Calculated properties

Within r2SCAN+rVV10 with the gap of HSE06, with independent particles, orthorhombic GeLi3Rh3Sn2TiZr2 (space group Imm2) is found to have a maximum principal index of refraction at λ = 1550 nm of 4.22.